First-principles data

BeFe$_{2}$Mn$_{4}$Si$_{2}$ (space group Amm2, orthorhombic); r2SCAN meta-GGA; formation energy -0.22 eV per atom